| compound | space group | case | functional | result |
|---|---|---|---|---|
| SrAsH | R3m | O_{i}^0, 48-atom cell | AM05 | calculated widest gap near the Fermi level 0.764 eV; calculated gap between filled and empty levels 0.764 eV |
| Ga6As5Sb | Cm | - | HSE06 | density 5.245 g/cm³; mean distance to the nearest neighbour 2.474 Å; lattice constant a 7.047 Å; lattice constant b 12.21 Å; lattice constant c 7.124 Å; β of the conventional cell 109.2 ° |